## Mo4S7Te (space group P3m1), neutral missing S atom (site 6 of 7), vs. pure elements, 36 atoms/cell
rVV10 results
ΔEf: 3.14 eV

## BaCa (space group R-3m), neutral antisite Ba on the Ca sublattice, 32-atom host supercell, Ca-rich regime
HSE06 results
remark: doubtful: it includes the strain energy of another functional's geometry
ΔEf: -0.24 eV